Calculated properties

[r2SCAN+rVV10] fluorinated ZnO(10-10) in the wurtzite structure, 11.9×10¹⁴ F/cm², ligand transfer F* + CH3COOH → CH3COO* + HF, which hands CH3COO to a top Zn atom (originally bonded to 4 F and 1 O), periodic surface cell, 1.34 nm² in area (remark: the surface is metastable, as it has a lower form): O-Zn distance of the newly formed bond in the product = 2.08 angstrom
[r2SCAN + T-matrix] 3C-SiC [F-43m], interstitial Ti atom (Ti_i), in the q = +4 charge state (remark: not checked against measurements; the defect's scattering is probably a little low; a charged defect's resonance can depend on the cell's size): lowest resonant phonon-scattering frequency, sharp or broad, from the scattering phase shifts = 7.7 THz
[r2SCAN+rVV10] borophosphosilicate glass (Si28B6P4O75, B:P:Si = 3:2:14), reaction P-O + H2S → P-SH + H-O of one molecule with one P-O bond, at one 1.57 Å bond picked for a low transition state and for a low product, with the attacked P bonded to 4 O, and the leaving O to 1 P and 1 Si at an angle of 151° to the bond, at the transition state (remark: the glass is a bond-switching model; other bonds change too; the highest of 2 saddles; a higher saddle may lie on the way): ν_imag (rest of the glass frozen) = 116 cm-1, P···O separation of the attacked centre and the leaving atom = 2.20 angstrom, distance from the molecule-derived S to the attacked P site = 2.09 angstrom, distance between the S of the molecule and the transferred H = 3.68 angstrom, separation between the departing oxygen and the hydrogen being transferred = 1.58 angstrom
[r²SCAN] HfO2 [Pca21], Ti on Hf's site next to interstitial O, charge 0, at a 3-fold site of O, C1 symmetry, local vibrational mode: the only one, mainly a stretch of O-O (remark: the structure may be metastable in r2SCAN): fraction of the mode's kinetic energy localized on the defect's O atom = 0.49, fraction of the mode's kinetic energy on one O atom 1.44 Å from the defect O atom = 0.48
[harmonic transition-state theory on RPBE//rev-vdW-DF2] AlI3* → AlI2* + I* over Al-terminated Al3Ti(110) in the presence of 3.6 N(CH3)2 per nm², slab area 1.4 × 10⁻¹⁴ cm² per cell (remark: the layer rearranges into a higher form than its reference, and a lower one may exist; the barrier may be too high, as the path starts above the reactants' lowest state; the saddle has no imaginary mode on a rigid slab; may be too fast, as any rise to the separated fragments isn't counted; the reactant is unbound in this method, so this means little): 200 °C forward rate constant, log10(k/s⁻¹) = 1.1, 300 °C forward rate constant, log10(k/s⁻¹) = 3.0, 400 °C forward rate constant, log10(k/s⁻¹) = 4.3
[HSE] SiO2 on Si0.75Ge0.25(001) strained to the silicon lattice, Si dangling bond (backed by two Si and one Ge, a model of the Pb1 centre) near the interface, 1.0 Å into the Si0.75Ge0.25 from interface 1, total charge 0, reaction: Si-H + NH3 → Si-NH2 + H2 (remark: one path at one site in one model; the bonds that change differ from those named; an end point may not be fully relaxed; the path dips below its start; not checked against measurements): forward activation energy = 1.86 eV, energy change of the reaction (products minus reactants) = 0.17 eV
[ωB97M-V//r2SCAN+rVV10] AlEt3 adsorbed on Si0.5Ge0.5(100)-(2×1), with one Cl on each dimer atom, coverage 0.82 per nm², reacted: split into AlC4H10Cl (with Cl from the surface, unbound) and C2H5 (on Si), 1 Al-C bond opened (remark: not checked against measurements; one random arrangement of the alloy; counts from the monomer, though the vapour can be largely dimers; other products may be lower): reactive chemisorption energy, gas-phase reference (negative = exothermic) = -1.92 eV
[HSE06 ΔSCF on r2SCAN+rVV10 geometries] α-cristobalite SiO2(101) with 4.9 single silanols per nm², Si atom (in a molecule with no bond to the surface; bonded to 3 H and N) of intact adsorbed SiH3(NEt2), coverage 0.61 per nm² (remark: its lab check passed, but had no case like this): EB(Si 2p3/2) (adsorbate-free surface E_vac = 0, calibrated to one experimental line) = 106.85 eV, Si 2p3/2 binding energy shift relative to the substrate peak = -1.84 eV
[LAK + Landauer transport] W substituting for Cu at the (112)[1-10] symmetric tilt grain boundary in θ-CuAl2, 1.21 solutes per nm² of boundary (remark: the same calculation in r2SCAN missed its lab check on pure metals' clean boundaries; may include another fault beside the boundary; a lower structure may exist; may not be converged): added area-specific resistance vs. the undoped boundary = 0.327 fΩ m², RA product = 0.939 fΩ m², mean electron reflection probability = 47.8 %, Landauer conductance divided by cross-sectional area = 0.5088 ×10¹⁵ S/m²
[HSE] zinc-blende InP [F-43m], Sn substitutional on In (SnIn), lowest-energy structure taken separately for each charge: isotropic elastic dipole in charge state +1 with the Fermi level at the VBM (positive for lattice expansion) = 0.6 eV
[GGA-PBEsol] diffusion of the pair of substitutional Pd and a vacancy on Al sites along the Σ5 (210)[001] symmetric tilt grain boundary in L12 Al3Sc (remark: not checked against measurements): defect formation energy at the boundary minus that of the same defect in bulk Al3Sc = -1.70 eV
[HSE] clausthalite (PbSe), interstitial F atom (F_i) (remark: a lower state may be missing; this method missed its lab check): highest thermodynamically stable charge state = 0.00 e, q_min (lowest stable charge state) = -1 e
[HSE06 on r2SCAN geometries] GaN:Sb (P63mc, [Sb] = 2.7×10²¹ cm⁻³, 6.25% of N sites), periodic dopants in charge state q = 0, undoped lattice parameters from r2SCAN, w/o SOC (remark: not checked against measurements; the valence band edge is ill-defined): calculated mean energy of the second-lowest Sb p level in the gap (above the valence band edge) = 0.78 eV, calculated bottom of the second-lowest Sb p level in the gap (above the valence band edge) = 0.63 eV, calculated top of the second-lowest Sb p level in the gap (above the valence band edge) = 0.86 eV, filling of the second-lowest Sb p level in the gap = 100 %, share on Sb of the second-lowest Sb p level in the gap = 41 %
[HSE] zinc-blende GaAs, As–Ga defect pair (AsGa–GaAs), charge +1, spin 1/2, about Cs symmetry, nucleus: Ga with 4 As at 2.45 to 2.47 Å, 6.17 Å from the atom with the most spin, mean of 2 alike (remark: probably depends on the cell's size; sensitive to the k-mesh): N↑ − N↓ in the atom's Voronoi cell = 0.019 electrons, spin-up minus spin-down s occupation in the atom's PAW sphere = 0.001 electrons, site-projected net spin of p character (PAW sphere) = 0.014 electrons, integrated d spin density inside the atomic PAW sphere = 0.004 electrons
[LDA on r2SCAN+rVV10 geometries] (001)-oriented polar orthorhombic Hf0.5Zr0.5O2 (space group Pca2_1) between short-circuited (110)-oriented tungsten electrodes, 8 cation planes thick, ordered alloy, bcc W strained to fit the film, abrupt single-domain model, polarization counted from cubic fluorite, with Al in place of all the outermost cations and 1/2 O removed for each outermost cation at its top interface, at the bottom electrode (remark: the same calculation in r2SCAN+rVV10 missed its lab check; includes any change in the interface's bonding): n-type SBH difference between polarization states (away from minus toward the electrode) = -0.48 eV
[RPBE at r2SCAN's lattice] beta-Ga2O3 [C2/m], Li on Ga's site next to Si on Ga's site, charge -1, at a 4-fold site of Ga and a 6-fold site of Ga, C1 symmetry: average Si–O bond length over 4 bonds to the defect Si = 1.654 angstrom
[r²SCAN] W2C [P-31m], vanadium diffusion via vacancies, on the W sublattice, in a pair with one W vacancy (remark: not checked against measurements; activation energies built on it missed their lab check): migration energy along [001] = 2.56 eV, upper bound on the migration barrier for three-dimensional diffusion = 2.75 eV, energy of the highest solute–vacancy exchange transition state above the lowest-energy solute–vacancy pair = 2.14 eV
[TASK] Mo on Si's site near the interface of amorphous SiO2 on monolayer MoS2, 6.9 Å into the amorphous SiO2 from interface 2, at a site bonded to 4 O (remark: one site in one model; one charge is only metastable; includes a wider rearrangement of the stack; the same calculation in HSE06 missed its lab check): trap level Et(0/-1) measured from EV of the MoS2 monolayer = 3.40 eV
[RPBE//rev-vdW-DF2] SiHBr(a) → SiH(a) + Br(a) on the Mo(321) facet (remark: no saddle, as the path falls straight to the products): peak energy of the proposed reaction pathway with respect to the adsorbed reactant = 0.03 eV
[B2GP-PLYP-D3(BJ)//ωB97X-D3(BJ)] gas-phase ion-pair formation e⁻ + Hf(iPr)(NMe2)3 → Hf(iPr)(NMe2)2⁺ (rearranged) + NMe2⁻ + e⁻ (remark: not checked against measurements): 0 K thermochemical threshold energy = 9.09 eV
[ωB97M-V/C-PCM//B3LYP-D4] Si-Ge bond oxidation by H2O2 + HF in water (SiGe, cluster model SiH(GeH3)2-GeH3), microsolvated by 3 additional waters, 1 M etchant with its components preassociated, oxidation via a stepwise route (remark: this method missed its lab check; the change with temperature is unreliable; ωB97M-V's barriers for Ge and SiGe are far above those from measured etch rates): decadic logarithm of the Eyring–Polanyi rate per bond in s⁻¹ at 80 °C with the pre-formed etchant complex at 1 mol dm⁻³ = -10.9
[RPBE//r2SCAN+rVV10] fluorinated bixbyite In2O3(111), with 3.4 F per nm², reaction In(OiPr)2* + F* + iPrOH(g) → In(OiPr)3* + HF(g) at a top In atom (originally bonded to 3 O and 3 F), 1.78 nm² cell (remark: not checked against measurements; a state may be metastable): reaction energy ΔE for taking up the ligand = 1.06 eV
[GGA-PBEsol] alpha-Al2O3 [R-3c], interstitial C, in the lowest form on its migration path (remark: depends on the cell's size; a rival form or path lies close; not checked against measurements): lowest eigenvalue of the elastic dipole tensor in charge state +4, with the Fermi level at the VBM (positive for lattice expansion) = 1.1 eV, middle of the three eigenvalues of the elastic dipole P, charge state q = +4, Fermi level pinned at the VBM, P > 0 for expansion = 1.1 eV, largest elastic dipole eigenvalue at charge +4, Fermi energy at the valence-band maximum (positive if the lattice expands) = 53.6 eV
[rev-vdW-DF2] Sb_Ti in TiSi(210) (Si/Ti-terminated, site depth 0.8 Å), a > c > b, Sb off-site after relaxation (remark: this method missed its lab check on pure metals): formation energy of substitutional Sb at the Ti site relative to SbH3(g) − 3/2 H2(g) and Ti(s) = 0.74 eV, segregation energy relative to the equivalent site 5.1 Å below the surface (negative if this site is favored) = -2.73 eV